Computed values

formula	symmetry	method	remark	result	lab value
RbOH	Cmc21	r2SCAN+rVV10	-	density ρ 3.73 g cm⁻³; formation energy with respect to competing phases -195 meV atom⁻¹; cohesive energy Ec 3.46 eV atom⁻¹	RbOH (orthorhombic): density 3.2 g/cm³ (298 K)
Ta2NaRbO6	Pmm2, no. 25	PBEsol	-	density ρ 7.42 g cm⁻³	-
GeSi2O6	P31, no. 144	r2SCAN	without LO-TO splitting	highest optical phonon frequency at Γ 1154 cm^-1	-
Ga3LiNa2I12	I-4, no. 82	the Bethe-Salpeter equation (on r2SCAN's bands)	-	S1 exciton binding energy (BSE) 1.195 eV; total oscillator strength of the first bright excitonic transition 0.51 per nm³; oscillator strength of the first bright exciton along its strongest polarization direction 1.5 per nm³; exciton singlet–triplet splitting 267.0 meV	-
NbO2(ClO2)	Pc	r2SCAN	-	clamped-ion dielectric permittivity ε(∞) 4.26	-
SnHfS3	Cmc21, no. 36	r2SCAN+rVV10	-	ΔEf -1.26 eV atom⁻¹	-
Li4GeSi	Amm2	r2SCAN	-	transport spin polarisation Pt (negative for minority spin) 0.0 %; maximum-to-median ratio of the three principal plasma frequencies 2.1	-
ZnCuTlS2	I-4m2, no. 119	r2SCAN+rVV10	-	ΔEf -0.54 eV atom⁻¹	-
SnGe4Te5	R3m	r2SCAN+rVV10	-	volume per atom 28.1 Å^3/atom	-
L10 GaTi	P4/mmm, no. 123	r2SCAN+rVV10	-	largest plasma energy ħω_p along any direction 5.34 eV; difference between the maximum and minimum plasma frequencies 0.86 eV	-
Au2Pd	I41/amd, no. 141	r2SCAN	-	volume per atom 16.6 Å^3/atom	-
CaCl2O4	P-1, no. 2	r2SCAN, of the electrons alone	-	refractive index anisotropy (Δn) 0.358; n 1.791	-
Ni2MgO4	P2/m, no. 10	PET-OMat, quasi-harmonic to first order, on a structure that the potential relaxed and DFT didn't	-	average linear thermal expansion coefficient at room temperature (machine-learning potential) 9.3 10⁻⁶/K; average coefficient of linear thermal expansion between 300 and 1000 K from a machine-learned interatomic potential 11.5 10⁻⁶/K; Grüneisen parameter γ at room temperature (MLIP) 1.21; thermal pressure coefficient at room temperature from a machine-learning potential 3.59 MPa/K	-
BeCd2Si2O7	P-421m, no. 113	r2SCAN	-	effective mass of electrons 0.38 m_0	-
MoRa2Li2O6	R-3m, no. 166	r2SCAN	-	ΔEf -2.52 eV atom⁻¹	-
PdSrN	P42/mmc, no. 131	anisotropic Eliashberg theory in PBEsol	-	superconducting critical temperature Tc (anisotropic Migdal–Eliashberg) 0.0 K	-
Nb10Ba4O25	I-4, no. 82	r2SCAN	-	absolute reflectance anisotropy between polarizations at 555 nm 4 points	-
TlIBr	I-4m2, no. 119	r2SCAN+rVV10	-	maximum atomic magnetic moment μ_max 0.06 Bohr magnetons; μ_0M_s 0.01 T; magnitude of the spin polarisation of the Fermi-level density of states 4 %	-
Cd2LaSbO6	R3, no. 146	PBE0	-	net magnetic moment μ 0.00 μ_B/atom	-
PtAg	P63/mmc	PBEsol	-	ρel-ph (T = 300 K, lowest-resistivity direction) 4.07 μΩ cm; ratio of the resistivity along the least conductive direction to that along the most conductive 1.12; Drude transport lifetime τtr at room temperature 24.2 fs; plasma frequency (PBEsol) 6.92 eV; electrical resistivity of a square nanowire 8 nm wide at room temperature 9.9 μΩ cm	-
Hg3SbS4Cl	R3m, no. 160	DD-RSH-CAM with spin-orbit coupling	-	calculated DD-RSH-CAM minimum direct gap minus fundamental gap 0.04 eV	-
MoSi2-type Al2Os	-	r2SCAN	-	volume per atom 13.8 Å^3/atom	-
Li2GeSeS2	Cmc21, no. 36	r2SCAN+rVV10	-	density ρ 3.00 g cm⁻³; formation energy with respect to competing phases -4 meV atom⁻¹; cohesive energy Ec 3.68 eV atom⁻¹	-
PbLiSb	P42/mmc, no. 131	r2SCAN	-	ΔEf -0.27 eV atom⁻¹	-